Q: What does GGA-PBEsol give for WPt$_{2}$Co [Cmcm]?
A: The theoretical density is 18.97 g/cc, the average nearest-neighbor distance ⟨d$_{NN}$⟩ is 2.630 Å, the a-axis length is 5.335 Å, the lattice parameter b is 9.471 Å, the c is 4.385 Å and the average distance from W to its 12 nearest neighbors is 2.687 Å.